Formula; Symmetry; System; Method; Result
Cr2Ag6O9; P-3m1; -; r²SCAN; "density 6.03 g/cm³; energy above competing phases 40 meV/atom; cohesive energy 3.88 eV/atom"
IrBa2H5; Cc; -; r²SCAN; volume 16.4 Å³/atom
TaCu2LaBa2O8; P4/mmm; -; r²SCAN; magnetic moment 0.00 μB/atom
AlBe4Co; F-43m; -; GGA-PBE; volume 8.8 Å³/atom
Cr5Li3Te8; P-3m1; -; GGA-PBE; "largest atomic moment 3.62 μB; magnetisation 0.53 T; size of the spin polarisation at Fermi level 99 %; lead of parallel spins over the best other order 24.1 meV per magnetic atom"
HfMoO7Se; P1; -; an optimally tuned hybrid (PBE-based, with a spin-orbit correction); theoretical excess of the least direct gap over the band gap, by the optimally tuned hybrid 0.09 eV
Sr3Cr2O8; C2/c; double counting: following, kelvin: 600; PBEsol+DMFT at 600 K, paramagnetic; "gap of the paramagnet by DMFT 0.0 eV; mass enhancement by DMFT 2.1; electronic heat capacity coefficient γ by DMFT, per formula unit 81.0 mJ/(mol K²); paramagnet's largest lasting local moment along one axis by DMFT 1.0 μB; largest instantaneous local moment along one axis by DMFT 1.80 μB"
HfBe2Ba2O6; C2/m; -; r²SCAN; "density 6.41 g/cm³; cohesive energy 6.42 eV/atom"
LaSbTe; P4/nmm; -; r²SCAN; formation energy -1.48 eV/atom
InNi4Co; F-43m; -; r²SCAN; "density 9.15 g/cm³; energy above competing phases 173 meV/atom; cohesive energy 4.20 eV/atom; states at Fermi level 0.85 per eV per atom"
W9O25Cl4; Amm2; -; r²SCAN; "density 5.99 g/cm³; energy above competing phases 5 meV/atom; cohesive energy 6.06 eV/atom"
TlPd3KS2; R-3m; -; r²SCAN; "density 6.18 g/cm³; cohesive energy 3.60 eV/atom; states at Fermi level 0.40 per eV per atom"